DFT results

formula & symmetry & functional & E$_{f}$ [eV per atom] \\
\hline
Au$_{2}$Ga$_{3}$Ir$_{2}$Sn$_{3}$ & Pm, monoclinic & PET-MAD-S 1.6 (machine-learned potential) & -0.18 \\